the reaction SiH2OH* → SiH2* + OH* on Mo(321) / harmonic transition-state theory on optB88-vdW//rev-vdW-DF2 (remark: the same calculation in rev-vdW-DF2 missed its lab check on barriers) / decadic logarithm of the forward rate coefficient in s⁻¹ at 200 °C 8.7 / decadic logarithm of the forward rate coefficient in s⁻¹ at 300 °C 9.4 / decadic logarithm of the forward rate coefficient in s⁻¹ at 400 °C 9.8 / common logarithm of the rate constant of the back reaction in s⁻¹ per site, at 300 °C and unit coverages 3.3
the reaction Al(CH3)3* → Al(CH3)2* + CH3* on Al/Ni-terminated NiAl(110) precovered with 3.7 (Cp) per nm², 1.64 nm² cell / harmonic transition-state theory on optB88-vdW//rev-vdW-DF2 (remark: the same calculation in rev-vdW-DF2 missed its lab check on clean surfaces' barriers; it may split as it lands; the barrier may be too high, as the path starts above the reactants' lowest state; the saddle has no imaginary mode on a rigid slab; the saddle is mainly another motion than the bond's breaking; may be too fast, as any rise to the separated fragments isn't counted) / decadic logarithm of the forward rate coefficient in s⁻¹ at 200 °C -2.8 / decadic logarithm of the forward rate coefficient in s⁻¹ at 300 °C -0.6 / decadic logarithm of the forward rate coefficient in s⁻¹ at 400 °C 1.0
reaction Ni(NO)* → Ni* + NO* on Si-terminated NiSi$_{2}$(111) / harmonic transition-state theory on r2SCAN+rVV10//rev-vdW-DF2 (remark: the same calculation in rev-vdW-DF2 missed its lab check on barriers) / decadic logarithm of the forward rate coefficient in s⁻¹ at 200 °C 4.7 / decadic logarithm of the forward rate coefficient in s⁻¹ at 300 °C 5.8 / decadic logarithm of the forward rate coefficient in s⁻¹ at 400 °C 6.6
SiH$_{2}$I* dissociation to SiHI* + H* on Si-terminated IrSi(011) (cell axes ordered b < a < c) / harmonic transition-state theory on rev-vdW-DF2 (remark: this method missed its lab check on barriers) / decadic logarithm of the forward rate coefficient in s⁻¹ at 200 °C 11.3 / decadic logarithm of the forward rate coefficient in s⁻¹ at 300 °C 11.6 / decadic logarithm of the forward rate coefficient in s⁻¹ at 400 °C 11.9 / common logarithm of the rate constant of the back reaction in s⁻¹ per site, at 300 °C and unit coverages 9.2
CH$_{3}$CHCHC* → CH$_{2}$CHCHC* + H* on N/Ti-terminated TiN(100) / harmonic transition-state theory on r2SCAN+rVV10//rev-vdW-DF2 (remark: the same calculation in rev-vdW-DF2 missed its lab check on barriers) / decadic logarithm of the forward rate coefficient in s⁻¹ at 200 °C -0.2 / decadic logarithm of the forward rate coefficient in s⁻¹ at 300 °C 2.0 / decadic logarithm of the forward rate coefficient in s⁻¹ at 400 °C 3.6 / common logarithm of the rate constant of the back reaction in s⁻¹ per site, at 300 °C and unit coverages 6.5
surface decomposition of AlH(CH$_{3}$)$_{2}$F* to AlH(CH$_{3}$)$_{2}$* + F* on the Al termination of RuAl(100) / harmonic transition-state theory on RPBE//rev-vdW-DF2 / decadic logarithm of the forward rate coefficient in s⁻¹ at 200 °C 8.6 / decadic logarithm of the forward rate coefficient in s⁻¹ at 300 °C 9.3 / decadic logarithm of the forward rate coefficient in s⁻¹ at 400 °C 9.9 / common logarithm of the rate constant of the back reaction in s⁻¹ per site, at 300 °C and unit coverages 9.5
dissociation of Co(CH$_{3}$N(CH$_{3}$)CH$_{2}$CHN(CH$_{3}$)CH$_{3}$)* into Co* and CH$_{3}$N(CH$_{3}$)CH$_{2}$CHN(CH$_{3}$)CH$_{3}$* on Si-terminated CoSi$_{2}$(111) / harmonic transition-state theory on RPBE//rev-vdW-DF2 / decadic logarithm of the forward rate coefficient in s⁻¹ at 200 °C 5.1 / decadic logarithm of the forward rate coefficient in s⁻¹ at 300 °C 6.6 / decadic logarithm of the forward rate coefficient in s⁻¹ at 400 °C 7.7 / common logarithm of the rate constant of the back reaction in s⁻¹ per site, at 300 °C and unit coverages 11.9
HF(a) + O(a) → OH(a) + F(a) on W(110) / harmonic transition-state theory on r2SCAN+rVV10//rev-vdW-DF2 (remark: the same calculation in rev-vdW-DF2 missed its lab check on barriers) / common logarithm of the rate constant of the forward reaction in s⁻¹ per site, at 200 °C and unit coverages 11.9 / common logarithm of the rate constant of the forward reaction in s⁻¹ per site, at 300 °C and unit coverages 11.8 / common logarithm of the rate constant of the forward reaction in s⁻¹ per site, at 400 °C and unit coverages 11.7 / common logarithm of the rate constant of the back reaction in s⁻¹ per site, at 300 °C and unit coverages 9.8
elementary step Ru(CH$_{3}$)* + * → Ru(CH$_{2}$)* + H* on Ru(0001) / harmonic transition-state theory on optB88-vdW//rev-vdW-DF2 (remark: the same calculation in rev-vdW-DF2 missed its lab check on barriers) / decadic logarithm of the forward rate coefficient in s⁻¹ at 200 °C 6.0 / decadic logarithm of the forward rate coefficient in s⁻¹ at 300 °C 6.9 / decadic logarithm of the forward rate coefficient in s⁻¹ at 400 °C 7.6 / common logarithm of the rate constant of the back reaction in s⁻¹ per site, at 300 °C and unit coverages 7.8
RhH(PF$_{3}$)* → Rh(PF$_{3}$)* + H* on Al/Rh-terminated RhAl(110) / harmonic transition-state theory on rev-vdW-DF2 (remark: this method missed its lab check on barriers) / decadic logarithm of the forward rate coefficient in s⁻¹ at 200 °C 10.6 / decadic logarithm of the forward rate coefficient in s⁻¹ at 300 °C 11.1 / decadic logarithm of the forward rate coefficient in s⁻¹ at 400 °C 11.4 / common logarithm of the rate constant of the back reaction in s⁻¹ per site, at 300 °C and unit coverages 12.9
the reaction AlCl3* → AlCl2* + Cl* on Al-terminated θ-CuAl2(001) precovered with 15.7 Al per nm², 1.46 nm² cell / harmonic transition-state theory on r2SCAN+rVV10//rev-vdW-DF2 (remark: the same calculation in rev-vdW-DF2 missed its lab check on clean surfaces' barriers; may be too fast, as any rise to the separated fragments isn't counted) / decadic logarithm of the forward rate coefficient in s⁻¹ at 200 °C 10.0 / decadic logarithm of the forward rate coefficient in s⁻¹ at 300 °C 10.6 / decadic logarithm of the forward rate coefficient in s⁻¹ at 400 °C 10.9 / log10 of the reaction probability per incident gas molecule at 300 °C 0.0
the reaction CH3NHC* → CH3NC* + H* on Ir(111) / harmonic transition-state theory on RPBE//rev-vdW-DF2 / decadic logarithm of the forward rate coefficient in s⁻¹ at 200 °C -1.7 / decadic logarithm of the forward rate coefficient in s⁻¹ at 300 °C 0.7 / decadic logarithm of the forward rate coefficient in s⁻¹ at 400 °C 2.4 / common logarithm of the rate constant of the back reaction in s⁻¹ per site, at 300 °C and unit coverages 0.0
elementary step SiH$_{3}$SiH$_{2}$* → SiH$_{3}$* + SiH$_{2}$* on the Co/Si termination of CoSi(100) in the presence of 12.8 preadsorbed Si atoms/nm², slab area 1.17 × 10⁻¹⁴ cm² per cell / harmonic transition-state theory on RPBE//rev-vdW-DF2 / decadic logarithm of the forward rate coefficient in s⁻¹ at 200 °C 0.1 / decadic logarithm of the forward rate coefficient in s⁻¹ at 300 °C 2.2 / decadic logarithm of the forward rate coefficient in s⁻¹ at 400 °C 3.6 / common logarithm of the rate constant of the back reaction in s⁻¹ per site, at 300 °C and unit coverages 0.6
reaction cyclo[CH2CH2CH2CH2CHCH]* → cyclo[CH2CH2CH2CHCHCH]* + H* on Si-terminated TiSi(210) (axes b < c < a) / harmonic transition-state theory on optB88-vdW//rev-vdW-DF2 (remark: the same calculation in rev-vdW-DF2 missed its lab check on barriers) / decadic logarithm of the forward rate coefficient in s⁻¹ at 200 °C 5.1 / decadic logarithm of the forward rate coefficient in s⁻¹ at 300 °C 6.3 / decadic logarithm of the forward rate coefficient in s⁻¹ at 400 °C 7.1 / common logarithm of the rate constant of the back reaction in s⁻¹ per site, at 300 °C and unit coverages 8.8 / log10 of the reaction probability per incident gas molecule at 300 °C -2.6
reaction of adsorbed Si$_{2}$H$_{6}$ with adsorbed Cl to form adsorbed SiH$_{3}$SiH$_{2}$ and HCl on silicon-terminated RhSi(011) (MnP-type structure with b < a < c) / harmonic transition-state theory on rev-vdW-DF2 (remark: this method missed its lab check on barriers; a lower minimum lies just before the saddle; further bonds break past the saddle) / common logarithm of the rate constant of the forward reaction in s⁻¹ per site, at 200 °C and unit coverages 2.5 / common logarithm of the rate constant of the forward reaction in s⁻¹ per site, at 300 °C and unit coverages 4.3 / common logarithm of the rate constant of the forward reaction in s⁻¹ per site, at 400 °C and unit coverages 5.6
transfer of one hydrogen atom from adsorbed NH$_{2}$NH to the Mo/N-terminated β-Mo$_{2}$N(001) surface to leave adsorbed NHNH / harmonic transition-state theory on r2SCAN+rVV10//rev-vdW-DF2 (remark: the same calculation in rev-vdW-DF2 missed its lab check on barriers) / decadic logarithm of the forward rate coefficient in s⁻¹ at 200 °C 5.5 / decadic logarithm of the forward rate coefficient in s⁻¹ at 300 °C 6.9 / decadic logarithm of the forward rate coefficient in s⁻¹ at 400 °C 7.8 / common logarithm of the rate constant of the back reaction in s⁻¹ per site, at 300 °C and unit coverages -1.0
elementary step CH$_{3}$NHCH* + * → CH$_{3}$NHC* + H* on Co(0001) / harmonic transition-state theory on optB88-vdW//rev-vdW-DF2 (remark: the same calculation in rev-vdW-DF2 missed its lab check on barriers) / decadic logarithm of the forward rate coefficient in s⁻¹ at 200 °C 13.0 / decadic logarithm of the forward rate coefficient in s⁻¹ at 300 °C 13.1 / decadic logarithm of the forward rate coefficient in s⁻¹ at 400 °C 13.1 / common logarithm of the rate constant of the back reaction in s⁻¹ per site, at 300 °C and unit coverages 6.1
reaction Rh(acac)(CO)2* → Rh(CO)2* + acac* on Rh(111) precovered with 10.2 H per nm², 1.57 nm² cell, acac: acetylacetonate / harmonic transition-state theory on rev-vdW-DF2 (remark: this method missed its lab check on clean surfaces' barriers; the barrier may be too high, as the path starts above the reactants' lowest state; may be too fast, as any rise to the separated fragments isn't counted) / decadic logarithm of the forward rate coefficient in s⁻¹ at 200 °C -1.0 / decadic logarithm of the forward rate coefficient in s⁻¹ at 300 °C 1.5 / decadic logarithm of the forward rate coefficient in s⁻¹ at 400 °C 3.2 / common logarithm of the reaction probability per surface collision from the gas phase at 300 °C, layer blocking not included 0.0
surface decomposition of MoO$_{2}$Cl* to MoOCl* + O* on the Si termination of Mo$_{5}$Si$_{3}$(110) / harmonic transition-state theory on rev-vdW-DF2 (remark: this method missed its lab check on barriers; the saddle has no imaginary mode on a rigid slab) / decadic logarithm of the forward rate coefficient in s⁻¹ at 200 °C 9.6 / decadic logarithm of the forward rate coefficient in s⁻¹ at 300 °C 10.4 / decadic logarithm of the forward rate coefficient in s⁻¹ at 400 °C 10.9 / common logarithm of the rate constant of the back reaction in s⁻¹ per site, at 300 °C and unit coverages 7.2
Ni(PF$_{3}$)$_{3}$* → Ni(PF$_{3}$)$_{2}$* + PF$_{3}$* on Ni/Si-terminated NiSi(111) / harmonic transition-state theory on rev-vdW-DF2 (remark: this method missed its lab check on barriers; an earlier saddle may be higher) / decadic logarithm of the forward rate coefficient in s⁻¹ at 200 °C 7.2 / decadic logarithm of the forward rate coefficient in s⁻¹ at 300 °C 8.1 / decadic logarithm of the forward rate coefficient in s⁻¹ at 400 °C 8.7 / common logarithm of the rate constant of the back reaction in s⁻¹ per site, at 300 °C and unit coverages 3.2
surface reaction AlClI$_{2}$* → AlClI* + I* on the Al-terminated γ-TiAl(110) surface / harmonic transition-state theory on RPBE//rev-vdW-DF2 (remark: no saddle was found on the path) / decadic logarithm of the forward rate coefficient in s⁻¹ at 200 °C 12.6 / decadic logarithm of the forward rate coefficient in s⁻¹ at 300 °C 12.8 / decadic logarithm of the forward rate coefficient in s⁻¹ at 400 °C 12.9 / common logarithm of the rate constant of the back reaction in s⁻¹ per site, at 300 °C and unit coverages 11.8 / log10 of the reaction probability per incident gas molecule at 300 °C 0.0
MoCl$_{2}$(ads) → MoCl(ads) + Cl(ads) on hexagonal MoSi$_{2}$(10-11) (Si termination) / harmonic transition-state theory on rev-vdW-DF2 (remark: this method missed its lab check on barriers; a bond is so stretched that an adsorbate may be little more than its pieces; the barrier may be too low, as DFT didn't follow the whole path; the barrier may be far too high, as the path may not begin at the reactant's lowest pose; the path may not begin at the reactant's pose) / decadic logarithm of the forward rate coefficient in s⁻¹ at 200 °C 8.0 / decadic logarithm of the forward rate coefficient in s⁻¹ at 300 °C 8.8 / decadic logarithm of the forward rate coefficient in s⁻¹ at 400 °C 9.3
Ta(NH$_{3}$)I(ads) → Ta(NH$_{3}$)(ads) + I(ads) on ε-TaN(10-11) (N termination) / harmonic transition-state theory on r2SCAN+rVV10//rev-vdW-DF2 (remark: the same calculation in rev-vdW-DF2 missed its lab check on barriers) / decadic logarithm of the forward rate coefficient in s⁻¹ at 200 °C 10.1 / decadic logarithm of the forward rate coefficient in s⁻¹ at 300 °C 10.5 / decadic logarithm of the forward rate coefficient in s⁻¹ at 400 °C 10.8 / common logarithm of the rate constant of the back reaction in s⁻¹ per site, at 300 °C and unit coverages 10.4
the reaction SiHI* → SiI* + H* on Si-terminated tetragonal WSi2(112) / harmonic transition-state theory on optB88-vdW//rev-vdW-DF2 (remark: the same calculation in rev-vdW-DF2 missed its lab check on barriers; the barrier may be too low, as DFT didn't follow the whole path) / decadic logarithm of the forward rate coefficient in s⁻¹ at 200 °C 6.8 / decadic logarithm of the forward rate coefficient in s⁻¹ at 300 °C 7.9 / decadic logarithm of the forward rate coefficient in s⁻¹ at 400 °C 8.6 / common logarithm of the rate constant of the back reaction in s⁻¹ per site, at 300 °C and unit coverages 6.3
reaction TiCl* → Ti* + Cl* on Si/Ti-terminated C54-TiSi2(131) (axes a < b < c) / harmonic transition-state theory on r2SCAN+rVV10//rev-vdW-DF2 (remark: the same calculation in rev-vdW-DF2 missed its lab check on barriers) / decadic logarithm of the forward rate coefficient in s⁻¹ at 200 °C 3.0 / decadic logarithm of the forward rate coefficient in s⁻¹ at 300 °C 4.7 / decadic logarithm of the forward rate coefficient in s⁻¹ at 400 °C 5.8 / common logarithm of the rate constant of the back reaction in s⁻¹ per site, at 300 °C and unit coverages 10.4
reaction Ni(CH2CHCH2)* + H* → Ni* + CH3CHCH2* on Ni-terminated δ-Ni2Si(100) (axes b < a < c) / harmonic transition-state theory on optB88-vdW//rev-vdW-DF2 (remark: the same calculation in rev-vdW-DF2 missed its lab check on barriers; the saddle is only one stage's, and another may be higher; DFT didn't follow the whole path) / common logarithm of the rate constant of the forward reaction in s⁻¹ per site, at 200 °C and unit coverages 7.7 / common logarithm of the rate constant of the forward reaction in s⁻¹ per site, at 300 °C and unit coverages 8.6 / common logarithm of the rate constant of the forward reaction in s⁻¹ per site, at 400 °C and unit coverages 9.2 / common logarithm of the rate constant of the back reaction in s⁻¹ per site, at 300 °C and unit coverages 5.9
elementary step CH$_{2}$CH$_{2}$OH* + * → CH$_{2}$CHOH* + H* on Cu(111) / harmonic transition-state theory on optB88-vdW//rev-vdW-DF2 (remark: the same calculation in rev-vdW-DF2 missed its lab check on barriers) / decadic logarithm of the forward rate coefficient in s⁻¹ at 200 °C 4.3 / decadic logarithm of the forward rate coefficient in s⁻¹ at 300 °C 5.9 / decadic logarithm of the forward rate coefficient in s⁻¹ at 400 °C 7.0 / common logarithm of the rate constant of the back reaction in s⁻¹ per site, at 300 °C and unit coverages 5.2
decomposition of surface-bound SiHI to SiH* and I* on Ru/Si-terminated CsCl-type RuSi (110) / harmonic transition-state theory on r2SCAN+rVV10//rev-vdW-DF2 (remark: the same calculation in rev-vdW-DF2 missed its lab check on barriers; the saddle is mainly another motion than the bond's breaking) / decadic logarithm of the forward rate coefficient in s⁻¹ at 200 °C 11.9 / decadic logarithm of the forward rate coefficient in s⁻¹ at 300 °C 12.0 / decadic logarithm of the forward rate coefficient in s⁻¹ at 400 °C 12.0 / common logarithm of the rate constant of the back reaction in s⁻¹ per site, at 300 °C and unit coverages 9.0
reaction TaCp(CO)3* → TaCp(CO)2* + CO* on Al-terminated Al3Ta(110) / harmonic transition-state theory on optB88-vdW//rev-vdW-DF2 (remark: the same calculation in rev-vdW-DF2 missed its lab check on barriers) / decadic logarithm of the forward rate coefficient in s⁻¹ at 200 °C 0.8 / decadic logarithm of the forward rate coefficient in s⁻¹ at 300 °C 3.0 / decadic logarithm of the forward rate coefficient in s⁻¹ at 400 °C 4.6 / common logarithm of the rate constant of the back reaction in s⁻¹ per site, at 300 °C and unit coverages 2.8
SiFI* dissociation to SiI* + F* on Si-terminated PtSi(011) (cell axes ordered b < a < c) / harmonic transition-state theory on optB88-vdW//rev-vdW-DF2 (remark: the same calculation in rev-vdW-DF2 missed its lab check on barriers) / decadic logarithm of the forward rate coefficient in s⁻¹ at 200 °C 5.7 / decadic logarithm of the forward rate coefficient in s⁻¹ at 300 °C 6.8 / decadic logarithm of the forward rate coefficient in s⁻¹ at 400 °C 7.6 / common logarithm of the rate constant of the back reaction in s⁻¹ per site, at 300 °C and unit coverages 3.1
the reaction Al(iPr-amd)Cl2* → Al(iPr-amd)Cl* + Cl* on Al/Co-terminated CoAl(110), iPr-amd: N,N'-diisopropylacetamidinate / harmonic transition-state theory on optB88-vdW//rev-vdW-DF2 (remark: the same calculation in rev-vdW-DF2 missed its lab check on barriers; the program warned about an electronic state) / decadic logarithm of the forward rate coefficient in s⁻¹ at 200 °C 11.3 / decadic logarithm of the forward rate coefficient in s⁻¹ at 300 °C 11.6 / decadic logarithm of the forward rate coefficient in s⁻¹ at 400 °C 11.8 / common logarithm of the rate constant of the back reaction in s⁻¹ per site, at 300 °C and unit coverages 3.9
surface reaction Al(Me-amd)Cl(ads) → AlCl(ads) + Me-amd(ads) on Al$_{3}$Sc(111) with mixed Al/Sc termination, Me-amd: N,N'-dimethylacetamidinate / harmonic transition-state theory on RPBE//rev-vdW-DF2 / decadic logarithm of the forward rate coefficient in s⁻¹ at 200 °C 4.3 / decadic logarithm of the forward rate coefficient in s⁻¹ at 300 °C 5.5 / decadic logarithm of the forward rate coefficient in s⁻¹ at 400 °C 6.4 / common logarithm of the rate constant of the back reaction in s⁻¹ per site, at 300 °C and unit coverages 13.1